First-principles data

Q: What does DFT-PBEsol give for the band of the umbrella of CH3 bonded to Si (3 modes per cell) at the reacting site after the step S-H* + SiMe3(NMe2) → S-SiMe3* + HNMe2 on H₂S/zb-ZnS(110) (one molecule per top-layer Zn, 1/3 dissociated into SH and H) (cell area 1.2 nm²) (remark: not checked against measurements; the product may have lower forms)?
A: The IR intensity per cell with the field normal to the surface is 9.7 km/mol.

Q: What does rev-vdW-DF2 give for the band of the N-H stretch of hydrogen-bonded NH2 bonded to Si (one mode per cell) at the reacting site before the step N-HfCl(NH2)2* + NH3 → N-Hf(NH2)3* + HCl (earlier: HfCl4 binds at N-H and loses Cl as HCl, then NH3 replaces the grafted group's Cl with NH2, releasing HCl (twice)) on (0001)-oriented β-Si₃N₄ with 6.0 NH₂ and 6.0 NH surface species per nm² (cell area 1.5 nm²) (remark: such values missed their lab check in r2SCAN+rVV10)?
A: The wave number (harmonic) is 3154 cm^-1.

Task: estimate the r²SCAN+rVV10//rev-vdW-DF2 result for the reaction Cu(hfac)(cod)* → Cu(CF3C(O)CC(CF3)O)(cod)* + H* on Al-terminated θ-CuAl2(001) precovered with 3.8 CH3 per nm² (1.83 nm² cell, cod: 1,5-cyclooctadiene, hfac: hexafluoroacetylacetonate) (remark: the same calculation in rev-vdW-DF2 missed its lab check on clean surfaces' barriers; the surface itself rearranges; the search may have missed a lower arrangement of the layer).
Answer: apparent activation energy relative to the gas-phase reactant -1.12 eV

Q: What does DFT-r2SCAN give for a Zn atom (bonded to 4 O; 2.57 Å from the defect) at interstitial H (charge +1; as a hydroxyl; nearest metals Ga at 2.4 Å, Zn at 2.6 Å, Ga at 2.7 Å, Zn at 2.9 Å and Ga at 3.1 Å) in amorphous Ga-Zn mixed oxide with a molar Ga-to-Zn ratio of 1:1 (remark: not checked against measurements; a learned potential made the glass; without the cell's charged background, about 0.2 eV higher per unit of positive charge; with the core hole its sign may differ)?
A: The ΔEB(Zn 1s, initial state) with respect to the pristine-film Zn average is 0.59 eV and the defect-induced initial-state shift in the Zn 1s binding energy of the same atom is 0.34 eV.

Task: estimate the rev-vdW-DF2 result for the fragmentation Ta(CH₃O)₅(NH)(a) → Ta(CH₃O)₄(NH)(a) + CH₃O(a) on (101̄1)-oriented ε-TaN with nitrogen termination.
Answer: Ta-O bond length in the transition state (breaking bond) 2.59 Å, absolute value of the transition-state imaginary frequency, frozen slab 64 cm^-1, net adsorbate charge at the transition state from Bader analysis -1.45 e and zero-point energy contribution to the forward activation barrier -0.01 eV

Q: What does optB88-vdW//rev-vdW-DF2 give for the elementary step cyclo[C(CH₂CO)CHCHCHCH]* → cyclo[C(CH₂C)CHCHCHCH]* + O* on the Ir(100) surface (remark: the same calculation in rev-vdW-DF2 missed its lab check)?
A: The forward activation barrier from the adsorbed reactant is 0.88 eV.

Task: estimate the LAK on r²SCAN geometries result for an O atom (bonded to 1 In and 2 Ga; 2.74 Å from the defect) at interstitial H (charge -1; as a hydroxyl; nearest metals Ga at 2.4 Å, In at 2.5 Å, In at 2.6 Å, Ga at 2.6 Å and Ga at 2.8 Å) in amorphous In-Ga mixed oxide with a molar In-to-Ga ratio of 1:1 (remark: such values missed their lab check; a learned potential made the glass; it may ionize in a larger cell; metals trap two of the electrons, and in HSE06 such forms are almost never as stable as charge +1; includes a lasting rearrangement of the glass).
Answer: ¹⁷O quadrupolar coupling constant C_Q 4.61 MHz

Q: What does TASK on r²SCAN geometries give for GaAlAs₂:Be (P-4m2, [Be] = 3.4×10²⁰ cm⁻³, 3.12% of Al sites) (periodically doped ordered alloy, neutral impurities, r2SCAN cell parameters from before doping, excluding SOC) (remark: not checked against measurements)?
A: The impurity scattering potential for holes (rms matrix element times cell volume) at q = 0.48 Å⁻¹ and 0.17 eV from the valence band edge is 37 eV Å³.

Q: What does r²SCAN+rVV10 give for the reaction P=O + H2 → P(H)-OH of one molecule with one P=O bond in P2O5-SiO2 glass with an atomic ratio Si:P of 8:1 (model composition Si₃₂P₄O₇₄) (at one 1.45 Å bond picked as typical, with the attacked P bonded to O at 1.45, O at 1.57, O at 1.58 and O at 1.58 Å, and the double bond's O to 1 P, at the transition state) (remark: the glass is a bond-switching model)?
A: The imaginary wavenumber ν̃‡ with the spectator glass atoms fixed is 1515 cm^-1, the P–O separation, attacked P to the O of the double bond is 1.53 Å, the internuclear distance r between the target phosphorus and the molecule's hydrogen atom that attacks it is 1.72 Å, the distance d(H–H) between the molecule's attacking atom and the atom being transferred is 1.04 Å and the length from the double bond's O to the transferred H is 1.27 Å.

Q: What does PBEsol on HSE06 geometries give for Al on In's site next to Mo on In's site in bixbyite In2O3 (space group Ia-3) (charge +2, spin 1/2, on the In site with 6 O at a mean 2.18 Å and the In site with 6 O at a mean 2.19 Å, about C1 symmetry, nucleus: In with 6 O at 2.11 to 2.28 Å, 3.38 Å from the atom with the most spin) (remark: the isotropic part lacks core polarization)?
A: The ¹¹⁵In isotropic hyperfine constant is 481 MHz and the anisotropic ¹¹⁵In hyperfine interaction constant b (A∥ = a + 2b) is 5.47 MHz.

Q: What does transition-state theory on RPBE//r²SCAN+rVV10 give for the etch step NF3(g) → F (on 1 Ga) + NF2 (on 1 As) (NF3 breaking its N-F bond) on uncovered GaAs (110) crystal face (1.35 nm² surface cell) (remark: not checked against measurements)?
A: The log10(r/s⁻¹) for barrier crossing per vacant site from the gas at 1 Torr and 25 °C is -5.5, the log10(r/s⁻¹) for barrier crossing per vacant site from the gas at 1 Torr and 250 °C is -2.1 and the log10(r/s⁻¹) for barrier crossing per vacant site from the gas at 1 Torr and 600 °C is -0.1.

Q: What does PBEsol on r²SCAN geometries give for an excess Sc atom dissolved in porous OSG (SiCOH) at two methyl groups per three Si (lowest-energy site per supercell, averaged over supercells) (remark: not checked against measurements; the glass is a bond-switching model)?
A: The (+2/+1) CTL above the VBM is 1.23 eV and the (+1/0) CTL above the VBM is 4.39 eV.

Task: estimate the DFT-r2SCAN result for an O atom (bonded to 1 In and 2 Ga; 3.14 Å from the defect) at an O vacancy holding two H (charge 0; as two H on metals; the missing O was bonded to 2 In and 1 Ga; nearest metals Ga at 1.9 Å, Ga at 2.7 Å, In at 2.9 Å, Ga at 3.2 Å and In at 3.3 Å) in amorphous In-Ga mixed oxide with a molar In-to-Ga ratio of 1:2 (remark: not checked against measurements; a learned potential made the glass; with the core hole its sign may differ).
Answer: ΔEB(O 1s, initial state) with respect to the pristine-film O average 0.37 eV and defect-induced initial-state shift in the O 1s binding energy of the same atom -0.20 eV

Task: estimate the r²SCAN on HSE06 geometries result for Ge on Zr's site next to Sc on Zr's site in monoclinic ZrO2 (space group P21/c) (charge 0, spin 1/2, about C1 symmetry, nucleus: Zr with 7 O at 2.04 to 2.29 Å, 6.73 Å from the atom with the most spin) (remark: a lower, rearranged state exists; the isotropic part is numerically unsure by about 3 MHz; the isotropic part lacks core polarization; in a test radical the isotropic part was over 25% off the all-electron value).
Answer: ⁹¹Zr isotropic hyperfine coupling constant -1.36 MHz

Q: What does TASK on r²SCAN geometries give for Zn₂SnO₄ (P₄₁₂₂) with substitutional Sb_Zn on 3.12% of Zn sites, 7.7×10²⁰ /cm³ (neutral dopant in a periodic supercell, site coordinated by 4 O, undoped r2SCAN lattice parameters, site symmetry 2, without SOC) (remark: not checked against measurements)?
A: The ratio of doped to pristine band group velocity at the Fermi level, with supercell folding corrected for is 0.91, the unfolded-band spectral weight at kF is 88 %, the relative Sb weight in the band's Fermi-surface states is 2.6 % and the band weight on replaced host atom (undoped, at FS) is 1.0 %.

Task: estimate the RPBE//rev-vdW-DF2 result for the reaction Al(N(CH3)2)(EtCp)* → Al(N(CH3)2)* + (EtCp)* on Al/Ni-terminated NiAl(110) (remark: no saddle was found on the path).
Answer: Ea along the proposed path (from the adsorbed reactant) 0.97 eV

Q: What does LAK on r²SCAN geometries give for an In atom (bonded to 6 O; to 5 O without the defect; 3.61 Å from the defect) at an O vacancy (charge +2; the missing O was bonded to 3 In and 1 Zn; nearest metals Zn at 1.3 Å, In at 2.3 Å, In at 2.4 Å, In at 2.9 Å and Zn at 3.2 Å) in amorphous In-Zn oxide (In:Zn = 5:1) (remark: such values missed their lab check, which had only other elements; a learned potential made the glass; includes a lasting rearrangement of the glass)?
A: The quadrupole coupling constant C_Q of ¹¹⁵In is -203 MHz.

Task: estimate the G0W0@ωB97X-D3(BJ)//ωB97X-D3(BJ) result for gaseous Si(NMe2)3 (name: tris(dimethylamido)silicon) (remark: not checked against measurements).
Answer: ionization energy of occupied level 7, counted from the highest, degenerate levels grouped 13.0 eV, ionization energy of occupied level 8, counted from the highest, degenerate levels grouped 13.7 eV, ionization energy of occupied level 9, counted from the highest, degenerate levels grouped 13.8 eV, ionization energy of occupied level 10, counted from the highest, degenerate levels grouped 15.0 eV, ionization energy of occupied level 11, counted from the highest, degenerate levels grouped 15.4 eV and ionization energy of occupied level 12, counted from the highest, degenerate levels grouped 16.1 eV

Q: What does rev-vdW-DF2 give for an ordered monolayer of the aminosilane C10H17NSi (O-H* + R-SiMe2(NMe2) → O-SiMe2R* + HNMe2, R = phenyl) on α-quartz SiO2(10-10) with 7.6 vicinal silanols per nm² (2.55 × 10¹⁴ molecules/cm², 2 per cell) (remark: this kind of calculation missed its lab check)?
A: The monolayer height, measured from the uncoated surface's highest atom to the molecules' highest atom with H omitted is 5.1 Å.

Task: estimate the ωB97M-V//r²SCAN+rVV10 result for the ligand transfer F* + AlCl(CH3)2 → CH3* + AlFCl(CH3), which hands CH3 to a top Zr atom (originally bonded to 6 F) on ZrF₄ (β polymorph), (1̄11) surface (1.80 nm² surface cell) (remark: not checked against measurements).
Answer: energy of the most stable bound configuration located relative to reactants at infinite separation -1.69 eV and ΔE_rxn from the most strongly bound state found to the separated products 2.18 eV

Task: estimate the harmonic transition-state theory on optB88-vdW//rev-vdW-DF2 result for SiH₂Cl₂* → SiHCl₂* + H* on Si-terminated tetragonal WSi₂(112) with 14.5 preadsorbed Si atoms/nm² (surface cell area 1.24 nm²) (remark: the same calculation in rev-vdW-DF2 missed its lab check on clean surfaces' barriers; the surface itself rearranges; the layer rearranges into a lower form than its reference; an adsorbed state may be short-lived; the search may have missed a lower arrangement of the layer).
Answer: 200 °C forward rate constant, log10(k/s⁻¹) 8.5, 300 °C forward rate constant, log10(k/s⁻¹) 9.1 and 400 °C forward rate constant, log10(k/s⁻¹) 9.4

Task: estimate the rev-vdW-DF2 result for subsurface H_i in Rh(100) (hydrogen overlayer of 15.5 atoms/nm² (9 per cell), most loosely bound atom at its most stable interstitial site within a depth of 2.15 Å, others left adsorbed) (remark: this method missed its lab check on pure metals).
Answer: energy relative to the adsorbed state H* 0.65 eV

Task: estimate the transition-state theory with Eckart tunneling on r²SCAN-D4//ωB97X-D3(BJ) result for the gas-phase ligand-exchange reaction Sn(CH₃)₄ + SiH₂Cl₂ → Sn(CH₃)₃Cl + SiH₂ClCH₃ (remark: not checked against measurements; part of the path wasn't followed, so the barrier may be higher).
Answer: decadic logarithm of the reaction rate constant in cm³ per molecule per second at 100 °C in the high-pressure limit -35.8, decadic logarithm of the reaction rate constant in cm³ per molecule per second at 200 °C in the high-pressure limit -31.4, decadic logarithm of the reaction rate constant in cm³ per molecule per second at 300 °C in the high-pressure limit -28.5 and decadic logarithm of the reaction rate constant in cm³ per molecule per second at 400 °C in the high-pressure limit -26.4

Task: estimate the HSE06 (relaxed in HSE06) result for a-In-Ga-Zn-O (In:Ga:Zn = 1:3:2) containing an H_i defect (realization no. 3 of the 168-atom cell, electron chemical potential at the CBM, atomic reference ½H₂) (remark: a learned potential made the glass; the activation energy is too high, to judge by measurements).
Answer: E_f + Em (lowest formation energy, long-range migration barrier), q = +1 0.61 eV

Task: estimate the DFT-r2SCAN result for the v_O-Ag_Zn complex in ZnO (total magnetic moment 1 μB for q = +2 and 0 μB for q = +1) (remark: one vibration describes it poorly; one charge would lose its carrier to a band; from an extrapolated curve; such barriers missed their lab check, and real ones can be far lower).
Answer: non-radiative electron-capture barrier by Marcus theory, starting from charge state +2 0.42 eV and Eb (Marcus), hole capture, q = +1 0.46 eV

Task: estimate the r²SCAN+rVV10 result for the removal of one surface atom as CO(g) on diamond(100)-(2×1), with one H on each dimer atom, after adsorbing 2.0 O per nm² (1.01 nm² surface cell) (remark: not checked against measurements; a rebuilt layer, which a real surface needn't reach; an upper bound).
Answer: removal energy at the easiest site found, with any ligands taken from the surface 3.59 eV

Task: estimate the DFT-r2SCAN result for an O atom (bonded to 3 In; 3.12 Å from the defect) at an O vacancy holding two H (charge 0; as two H on metals; the missing O was bonded to 2 In, 1 Ga and 1 Zn; nearest metals Zn at 2.1 Å, In at 2.2 Å, Ga at 2.3 Å, In at 2.4 Å and In at 3.3 Å) in amorphous In-Ga-Zn-O (In:Ga:Zn = 1:2:1) (remark: not checked against measurements; a learned potential made the glass; with the core hole its sign may differ).
Answer: ΔEB(O 1s, initial state) with respect to the pristine-film O average -0.35 eV and defect-induced initial-state shift in the O 1s binding energy of the same atom 0.23 eV

Task: estimate the harmonic transition-state theory on r²SCAN+rVV10//rev-vdW-DF2 result for Ru(CH₂CHCHCH₂)(CO)₃* → Ru(CO)₃* + CH₂CHCHCH₂* on Ru(0001) precovered with 10.1 O atoms/nm² (surface cell area 1.59 nm²) (remark: the same calculation in rev-vdW-DF2 missed its lab check on clean surfaces' barriers; a ligand is bound by another atom than usual; the barrier may be too high, as the path starts above the reactants' lowest state; only an estimate, as no saddle converged; may be too fast, as any rise to the separated fragments isn't counted).
Answer: 200 °C forward rate constant, log10(k/s⁻¹) 4.0, 300 °C forward rate constant, log10(k/s⁻¹) 6.2 and 400 °C forward rate constant, log10(k/s⁻¹) 7.8

Q: What does DFT-r2SCAN give for an Al vacancy near the interface of pseudomorphic Al0.25Ga0.75N on GaN(0001) (6.1 Å into the Al0.25Ga0.75N from interface 2, the N face, (000-1), of GaN against Al0.25Ga0.75N, at a site bonded to 4 N) (remark: one site in one model; one charge is only metastable; the defect moves or rebonds away from this site; a broken-symmetry spin state; the same calculation in HSE06 missed its lab check)?
A: The thermodynamic charge transition level ε(+2/+1) referenced to the GaN valence band maximum is -0.06 eV.

Q: What does HSE06 on r²SCAN geometries give for an O atom (bonded to 2 Ga and 1 Zn; 2.81 Å from the defect) at interstitial H (charge +1; as a hydroxyl; nearest metals Ga at 2.4 Å, Zn at 2.4 Å, Zn at 2.5 Å, Zn at 2.9 Å and Zn at 3.0 Å) in amorphous Ga-Zn mixed oxide with a molar Ga-to-Zn ratio of 1:2 (remark: such values missed their lab check; a learned potential made the glass; includes a lasting rearrangement of the glass)?
A: The ¹⁷O quadrupolar coupling constant C_Q is 4.10 MHz.

Q: What does DFT-r2SCAN give for an As vacancy near the interface of Al₂O₃ on As-terminated In₀.₅Ga₀.₅As(001) (1.1 Å deep in In₀.₅Ga₀.₅As, interface 1, top As-terminated In₀.₅Ga₀.₅As(001)/Al₂O₃ interface) (remark: one site in one model; shallow levels aren't counted)?
A: The lowest-energy charge state over the entire In₀.₅Ga₀.₅As bandgap is 1 e.

Task: estimate the PW6B95-D3(BJ)//ωB97X-D3(BJ) result for the reactant-complex minimum on the gas-phase potential energy surface for the silylation CuI + SiHCl₃ → Cu(SiCl₃) + HI (calculated as a singlet) (remark: not checked against measurements).
Answer: H_rel (298 K, separated reactants as zero) -67.4 kJ mol⁻¹